Calculated properties

AlGa$_2$As$_3$ (P3m1), under biaxial strain of -1.2% in the (0001) plane | PBEsol | orientationally averaged effective hole mass (harmonic average): 0.141 m₀ | total energy per atom referenced to zero strain: 3.630 meV atom⁻¹ | ⟨σ$_∥$⟩ (tension positive): -2.062 GPa
CuH$_4$VO$_4$ (P$\bar{1}$) | r2SCAN+rVV10 (remark: doubtful) | m$_e$*: 8.96 m₀